Calculated properties

| Formula | System | Theory | Remark | Spin-only total magnetic moment of the supercell, charge state 0 [μ_B] | d_min of the C atom (bond to C, q = 0) [Å] | Partial charge of the carbon atom from intrinsic atomic orbitals, charge state 0 [e] |
|---|---|---|---|---|---|---|
| substitutional C on the Si site near the SiO2/4H-SiC(1-100) interface | site coordinated to 4 C in the 4H-SiC layer, at a distance of 5.6 Å from interface 2 | HSE06 | one site in one model | 0.00 | 1.649 | 0.09 |